Q: What does r2SCAN give for InSb (F-43m) with C on 1.56% of the Sb sites (2.3×10²⁰ cm⁻³) (periodic array of neutral dopants, at the undoped r2SCAN+rVV10 lattice, site symmetry -43m) (remark: not checked against measurements)?
A: The mean C nearest-neighbour bond length is 2.260 Å, the off-centre displacement of carbon is 0.00 Å and the average first-nearest-neighbor (1NN) distance at the host site prior to substitution is 2.824 Å.